At the r2SCAN + dilute-defect thermodynamics level, ScSi (Cmcm) (0.2 atomic percent excess scandium) (remark: this method missed its lab check on diffusion in compounds) shows an effective activation energy for diffusion via Sc vacancies along the b axis at 300 °C (formation + migration) of 6.66 eV, a Q_eff ∥ b (300 °C, Sc antisite-vacancy pair, formation + migration) of 3.78 eV and an effective Arrhenius activation energy at 300 °C for interstitial diffusion of Sc along [010], defect formation included of 5.81 eV.
According to r2SCAN + dilute-defect thermodynamics, ScAl₃ (Pm3̄m) (0.2 atomic percent excess scandium) (remark: this method missed its lab check on diffusion in compounds; a lower path may exist) has an E_a,eff(V_Sc, 300 °C), formation plus migration of 6.47 eV and a Q_eff for diffusion via divacancies at 300 °C, E_f + E_m of 5.33 eV.